Simulation summary

| crystal | space group | case | method | remark | result |
|---|---|---|---|---|---|
| 4H-zinc(II) sulfide | - | -1.6% biaxial strain in the (0001) plane | PET-OMat-S+D3(BJ) (machine-learned potential) | - | ΔE vs. the undeformed cell 4.940 meV per atom; mean in-plane stress σ∥ (positive = tensile) -2.620 GPa |
| ordered Sc0.25Al0.75N | Cm | Cm order with 46% unlike pairs | PET-OMAD-S (machine-learned potential) | - | formation energy from the elements -1.51 eV per atom |
| AlLi2Rh | F-43m | +3.6% uniaxial strain along [110], other dimensions held | DFT (PBEsol) | doubtful | ΔE vs. the undeformed cell 8.285 meV per atom |
| Sn7Si | P3m1 | -1.5% biaxial strain in the (0001) plane | DFT (PBEsol) | - | ΔE vs. the undeformed cell 4.835 meV per atom; mean in-plane stress σ∥ (positive = tensile) -1.554 GPa |
| Co2MnRuSi2 | P-3m1 | - | PET-OMat-S (machine-learned potential) | - | c44 96.21 GPa |
| β-NaS | P63/mmc | +1% uniaxial strain along [0001] | DFT (PBE) | - | lowest zone-center optical phonon frequency (negative if imaginary) 63.43 cm^-1 |
| Co3GePd3Si2 | P-6 | - | DFT (PBEsol) | - | net magnetic moment μ 0.20 Bohr magnetons per atom |
| AsCuF3Li4 | P6/mmm | at 4.5 GPa | DFT (PBEsol) | - | near-Fermi-level density of states (DOS, window half-width ≈ 0.2 eV) 0.426 states/eV per atom |